Computed values

Ti-Ta-Mo-Al compound TiTaMoAl [P4mm], (110) face, 6.9 Å film
functional: r2SCAN+SOC
N(E) within ~0.2 eV of E_F: 0.884 states/eV per atom